| compound | symmetry | case | functional | remark | result |
|---|---|---|---|---|---|
| unsupported 3-cation-layer (001) slab cleaved from ferroelectric o-HfO2 (Pca21) | - | polar axis along c, clean surfaces | r2SCAN+rVV10 | not checked against measurements; it may have no barrier to the lower form; only metastable; the k-mesh can miss a band edge | depth of the bulk conduction band minimum below the vacuum level of the positive polar face 1.35 eV; electron affinity from the bulk CBM at the negative polar surface 3.97 eV |
| bare Ru(0001) | - | (cyclopentadienyl)tris(dimethylamido)hafnium adsorbed on a full inhibitor layer of 2,2,6,6-tetramethyl-3,5-heptanedione (enol) (bound by Hthd → C11H19O2* + ½ H2; 1.9 per nm²), less one molecule per cell,, 1.57 nm² cell | r2SCAN+rVV10 | not checked against measurements | ΔE_ads for the molecularly adsorbed state (negative = stable) -2.19 eV |
| α-cristobalite SiO2 (101) with silanol number α_OH = 4.9 nm⁻² (single silanols) | - | Si atom (in Cl2Si; bonded to 2 Cl, and to O and Si of the surface) of reacted SiCl2 (turned into Cl2HOSi (with OH from the slab, on Si)), adsorbed at a surface density of 0.61 × 10¹⁴ per cm² | PBEsol ΔSCF on r2SCAN+rVV10 geometries | not checked against measurements; other products may be lower | Si 2p3/2 XPS peak shift in binding energy, referenced to Si with 2 bonded Cl neighbours in SiCl2 vapour -1.22 eV |
| NH2 adsorption on clean P4_2/mnm TiO2(110) | - | undissociated, 0.87 molecules/nm² | rev-vdW-DF2//r2SCAN+rVV10 | not checked against measurements; depends on the slab's thickness | ΔE_ads (negative means binding) -1.17 eV |
| bare RuAl(110) | - | surface Ru atom (bonded to 6 Al and 4 Ru, and to I of the adsorbate; 0.1 Å above the adsorbate-free surface's top heavy atom; one of 2 alike) beside intact adsorbed HI, coverage 1.00 per nm² | RPBE ΔSCF on r2SCAN+rVV10 geometries | its lab check passed, but had no case like this; at best metastable, as a reacted form is lower | binding energy offset of the ruthenium 3d5/2 photoemission peak from the substrate's own peak -0.03 eV |
| loss of the N(CH3)2 ligand from Al(N(CH3)2)(C2H5)* to form Al(C2H5)* and N(CH3)2* on the Al-terminated (110) surface of Al3Ti | - | - | harmonic transition-state theory on optB88-vdW//rev-vdW-DF2 | the same calculation in rev-vdW-DF2 missed its lab check on barriers | log10 of the rate constant of the forward reaction in s⁻¹ at 200 °C 5.4; log10 of the rate constant of the forward reaction in s⁻¹ at 300 °C 6.8; log10 of the rate constant of the forward reaction in s⁻¹ at 400 °C 7.8; log10 of the reverse rate constant in s⁻¹ at 300 °C, per site at unit coverages 8.5 |
| GaAs | - | vacancy–H complex (V(Ga)–H(i)), charge -1, spin 1/2, about Cs symmetry, nucleus: Ga with 4 As at 2.46 to 2.49 Å, 2.47 Å from the atom with the most spin, mean of 2 alike | PBEsol on HSE06 geometries | probably depends on the cell's size; the isotropic part lacks core polarization | ⁶⁹Ga isotropic hyperfine coupling 23.5 MHz; dipolar hyperfine coupling T(⁶⁹Ga) (A∥ = A_iso + 2T) 7.34 MHz |
| the aqueous oxidation of the Si-Sn bond of SiF3-SnH3 (a cluster model of SiGeSn) by H2O2 | - | 3 further explicit waters, etchant at 1 mol/L, multistep oxidation | r2SCAN-D4/SMD//B3LYP-D4 | this method missed its lab check | activation free energy at 25 °C (largest rise from the reactants or any earlier minimum) 57.3 kJ mol⁻¹; base-10 logarithm of the per-bond Eyring rate in s⁻¹ at 25 °C and an etchant concentration of 1 mol L⁻¹ 2.8 |
| elementary step CH3OH* → CH3O* + H* on the Al-terminated (110) surface of γ-TiAl | - | - | harmonic transition-state theory on rev-vdW-DF2 | this method missed its lab check on barriers | log10 of the rate constant of the forward reaction in s⁻¹ at 200 °C 11.0; log10 of the rate constant of the forward reaction in s⁻¹ at 300 °C 11.3; log10 of the rate constant of the forward reaction in s⁻¹ at 400 °C 11.6; log10 of the reverse rate constant in s⁻¹ at 300 °C, per site at unit coverages 0.0; log10 of the reactive sticking coefficient at 300 °C 0.0 |
| aqueous conversion of [Cu(NH3)(H2O)2]⁺ (distorted T-shaped, singlet) to [Cu(NH3)(H2O)3]⁺ (tetrahedral, singlet) | - | reaction balanced with liquid water | LC-ωPBE-D3(BJ)/SMD//B3LYP-D4 with no outer waters | not checked against measurements | standard Gibbs free energy change at 25 °C 14.2 kJ mol⁻¹ |
| amorphous InGaZnO4 of low density (5.24 g/cm³) | - | Ga atom (bonded to 4 O; 1.99 Å from the defect) at an O vacancy (charge +2; the missing O was bonded to 1 In and 2 Ga; nearest metals Ga at 1.9 Å, Ga at 2.0 Å, In at 2.6 Å, In at 3.0 Å and Zn at 3.5 Å) | LAK on r2SCAN geometries | such values missed their lab check; a learned potential made the glass | gallium-71 quadrupolar coupling C_Q 20.6 MHz |
| β-Si3N4(0001) with surface densities of 6.0 nm⁻² for NH2 and 6.0 nm⁻² for NH | - | band of the antisymmetric deformation of CH3 bonded to Si (6 modes per cell) at the reacting site after the step N-H* + SiMe3Cl → N-SiMe3* + HCl, 1.5 nm² per periodic cell | r2SCAN+rVV10 | such values missed their lab check in r2SCAN+rVV10; the product may have lower forms | ω_harm (lowest mode of the band) 1432 cm-1; harmonic wavenumber of the highest mode in the band 1461 cm-1; harmonic IR band position for out-of-plane polarization 1457 cm-1; ω_harm (E ∥ surface) 1446 cm-1 |
| dissociative electron capture by gaseous CrI2 to give CrI + I⁻ | - | - | r2SCAN-D4//ωB97X-D3(BJ) | not checked against measurements | thermochemical onset at 0 K -0.46 eV |
| Pt2Al3 | P-3m1 | 0.2 at.% excess Al | RPBE + dilute-defect thermodynamics | the same calculation in r2SCAN missed its lab check on diffusion in compounds | effective E_a of diffusion by the Al vacancy mechanism at 300 °C, basal plane, sum of formation and migration energies 3.20 eV; effective E_a of diffusion by the Pt vacancy mechanism at 300 °C, basal plane, sum of formation and migration energies 2.77 eV; Q_eff ⊥ c (300 °C, Pt antisite-vacancy pair, formation + migration) 7.05 eV; effective activation energy of diffusion perpendicular to the c axis at 300 °C, Al interstitial mechanism, formation and migration included 1.65 eV; effective activation energy of diffusion perpendicular to the c axis at 300 °C, Pt interstitial mechanism, formation and migration included 4.31 eV |
| TiN | Fm-3m | unsupported Ø 0.94 nm nanowire with [111] axial orientation, made, periodic Ti27N27 cell of 54 atoms, current parallel to the wire, at 300 K | r2SCAN | not checked against measurements; magnetic here, unlike the bulk, perhaps spuriously; functionals differ widely on its moments; the k-mesh may miscount a channel | ballistic quantum conductance at ΔE_F = -0.2 eV 3.39 G₀; ballistic quantum conductance at ΔE_F = -0.1 eV 2.29 G₀; ballistic quantum conductance at ΔE_F = +0.1 eV 2.02 G₀; ballistic quantum conductance at ΔE_F = +0.2 eV 2.56 G₀ |
| bare Pt(111) | - | one impact of a neutral 6.8 eV Xe atom, incident at 30° from the normal, on a line that passes 1.11 Å from Pt at the top and 1.77 Å from Pt at the top, slab at 0 K | r2SCAN molecular dynamics | one trajectory, not a mean | kinetic energy of the retained atoms at the end of the 418 fs run 1.94 eV; potential-energy increase ΔE_p in the final frame, at 418 fs 1.41 eV; energy dissipated by the damping representing the surrounding solid by the end of the 418 fs run 1.54 eV |
| gaseous MnH(CO)5⁻ | - | doublet, anion of: pentacarbonylhydridomanganese | ωB97X-D3(BJ) | - | zero-point vibrational energy 1.315 eV |
| adsorbate-free W(110) against non-crystalline Si3N4 with 4.3 NH2 and 4.3 NH per square nanometre | - | initial uptake of SiH3(NSi2H6) with no inhibitor, 10 Pa precursor partial pressure | transition-state theory on rev-vdW-DF2//r2SCAN+rVV10 (no better than guessing on published processes) | this method missed its lab check on sticking probabilities; first steps on ideal surfaces, not a film's selectivity; one patch of a glass that a learned potential made; the slab has a lower form; this approach missed its lab check on selectivity; uptake on Si3N4 may be too low; uptake on W(110) may be too high | log10[uptake rate on W(110) / uptake rate on Si3N4] at 150 °C 9.9; log10[uptake rate on W(110) / uptake rate on Si3N4] at 250 °C 9.0; log10[uptake rate on W(110) / uptake rate on Si3N4] at 350 °C 8.4 |
| two-atom system of uncharged Ti and Rh in free space | - | most stable electronic state found within the spin-unrestricted approach | scalar-relativistic r2SCAN | - | ⟨S²⟩ at 0.25 Å 0.76; ⟨S²⟩ at 0.3 Å 0.75; ⟨S²⟩ at 0.35 Å 0.75; ⟨S²⟩ at 0.4 Å 0.76; ⟨S²⟩ at 0.45 Å 0.76; ⟨S²⟩ at 0.5 Å 3.76 |
| InP | - | native P interstitial, charge +2, spin 1/2, about C3v symmetry, nucleus: P with 3 P at 2.34 Å and 3 In at 2.91 Å, part of the defect and with the most spin | DD-PBE0 on HSE06 geometries | this charge is never the stable one | integrated spin magnetization in the atom's Voronoi volume 0.471 electrons |
| Mo (110), bare | - | reaction C6H6N* + H2 → aniline + H* at a full inhibitor layer of aniline (bound by aniline → C6H6N* + ½ H2; 2.6 per nm²), in-plane cell area 1.54 nm² | r2SCAN+rVV10 | - | d_TS(H–N) of the bond formed in the reaction 1.53 Å; H-H distance at the transition state, for a bond that the reaction breaks 1.92 Å; N-Mo interatomic distance at the TS geometry (shorter of two bonds broken in the reaction) 2.14 Å; nitrogen–molybdenum distance in the transition state for the longer of the two such bonds broken in the reaction 2.51 Å; smallest of the 9 scissile carbon–molybdenum bond distances at the transition state 2.18 Å; longest of the 9 scissile C–Mo bond lengths in the TS geometry 2.65 Å |
| GaN:Si with compensating cation vacancies, layered hexagonal with the layers fixed flat, cation-site fractions 12.5% Si and 4.17% vacant | - | fully relaxed Ga40Si6N48 supercell, one special quasi-random structure | HSE06 on r2SCAN+rVV10 geometries | this method missed its lab check | calculated band gap (counting any defect levels) 2.9 eV |
| gas-phase dissociative ionization e⁻ + Te(NMe2)(OH) → Te(NMe2)⁺ + OH + 2 e⁻ | - | - | B2GP-PLYP-D3(BJ)//ωB97X-D3(BJ) | not checked against measurements | thermochemical onset at 0 K 10.08 eV |
| Al(CH3CH(CH2)CH3)3 adsorbed on Al-terminated θ-CuAl2(001) precovered with 2.7 CH3CH(CH2)CH3 per nm² | - | slab cell with a surface area of 1.83 nm² | r2SCAN+rVV10//rev-vdW-DF2 | the same calculation in rev-vdW-DF2 missed its lab check on clean surfaces; the layer rearranges into a higher form than its reference, and a lower one may exist; it may split as it lands; the search may have missed a lower arrangement of the layer | binding energy to the surface (negative if bound) -1.49 eV |
| HfZrO4 | Pc | Mn migration by the interstitial mechanism, an ordered alloy, path: the lowest for long-range travel along one line, charge 0 | r2SCAN | a change of spin could lower the barrier; a rival form or path lies close; the supercell may bias an open shell's anisotropy; not checked against measurements | rate of change of the diffusion barrier with equibiaxial tensile strain in the (001) plane -150 meV/%; strain coefficient of the migration energy under uniaxial tension along [100] -49 meV/% |
| N3≡Si• dangling bond near the Si3N4/GaN polar-face interfaces | - | 5.1 Å into the amorphous Si3N4 from interface 2, the N face, (000-1), of GaN against Si3N4, total charge 0, reaction: Si• + H2 → Si-H + H | r2SCAN+rVV10 + transition-state theory with a kT/h prefactor | one path at one site in one model; not checked against measurements | log10 of the ZPE-corrected forward rate constant in s⁻¹ at 125 °C 9.7; log10 of the ZPE-corrected forward rate constant in s⁻¹ at 400 °C 11.2 |
| clean C54 TiSi2(001) surface | - | Zr atom (bonded to 4 Cl, and to 2 Si and 2 Ti of the surface) of intact adsorbed ZrCl4, adsorbed at a surface density of 0.64 × 10¹⁴ per cm² | PBEsol ΔSCF on r2SCAN+rVV10 geometries | its lab check passed, but had no case like this; the thin slab distorts; the surface is metastable, as it has a lower form; partly dissociated, with a bond stretched by over 18%; its calibration, in a metal, may not carry over; less sure for a transition metal in a compound | Zr 3d5/2 XPS peak position on a Fermi-referenced binding-energy scale calibrated with one measured line 179.62 eV |
| one Na atom on free-standing monolayer InSe with one Se vacancy in the upper face | - | where it lands from below | r2SCAN+rVV10 | - | Bader charge of Na 0.89 e; site-projected moment of Na (Hirshfeld scheme) 0.00 Bohr magnetons; N↑ − N↓ 1 Bohr magnetons; shortest Na-Se distance 2.87 Å |
| gaseous Ge(acac)2 | - | acac: acetylacetonato | PBE0-D3(BJ) | - | molecular dipole moment 4.37 D; ε_HOMO -6.62 eV; calculated HOMO–LUMO gap 5.27 eV; zero-point correction 590.8 kJ mol⁻¹; standard absolute molar entropy, 298 K 565 J/(mol K); harmonic ν̃ of the most intense IR band 1574 cm-1 |
| CaIn | I4/mmm | r2SCAN-relaxed structure | PBEsol + Boltzmann transport with a constant mean free path | not checked against measurements | Δρ_⊥/ρ_0 (orbital, averaged over three axes, Bλ = 100 T·nm) 2.0 %; Δρ_⊥/ρ_0 (orbital, averaged over three axes, Bλ = 1000 T·nm) 38 %; orbital Δρ_∥/ρ_0 averaged over three axes at Bℓ = 100 T·nm 0.89 %; orbital Δρ_∥/ρ_0 averaged over three axes at Bℓ = 1000 T·nm 14 % |
| (111)-oriented silicon in which every top surface atom carries one F atom | - | etch step (*Si)3SiF + MeOH(g) → (*Si)3Si(OCH3) + HF(g) (MeOH replacing F), A_cell = 1.15 nm² | transition-state theory on RPBE//r2SCAN+rVV10 | r2SCAN+rVV10 missed its lab check on barriers | log10(r/s⁻¹) for barrier crossing per vacant site from the gas at 1 Torr and 25 °C -20.9; log10(r/s⁻¹) for barrier crossing per vacant site from the gas at 1 Torr and 250 °C -11.5; log10(r/s⁻¹) for barrier crossing per vacant site from the gas at 1 Torr and 600 °C -6.3 |
| dissociative electron ionisation of an isolated GaCl2(PH3) molecule into GaCl2⁺, neutral PH3 and 2 outgoing electrons | - | - | ωB97M-V//ωB97X-D3(BJ) | not checked against measurements | thermochemical onset at 0 K 8.53 eV |